First-principles data

LaYRhNi (Amm2) / PET-OMat-S (machine-learned potential) / Hill shear modulus: 20.08 GPa / Young's modulus E in the Hill approximation: 55.23 GPa / Voigt-Reuss-Hill Poisson ratio ν_VRH: 0.375 / speed of sound (longitudinal, polycrystalline): 3.701 km s⁻¹ / speed of sound (shear waves, polycrystal): 1.654 km s⁻¹ / θD^el: 198.2 K
Ti2Cr (Cmcm) / SevenNet-l3i5 (machine-learned potential) (remark: doubtful: the cell is unstable against strain in DFT) / bulk elastic modulus: 161 GPa
InScAl3N5 (R3m) / DFT-LDA / reciprocal of the direction-averaged inverse hole effective mass: 0.786 m_e
Li2YScI8 (C2/m) / PBE0-1/3 (remark: doubtful: it includes the strain energy of another functional's geometry) / formation energy referenced to the P2/m phases of LiYI4 and LiScI4: 1.254 meV atom⁻¹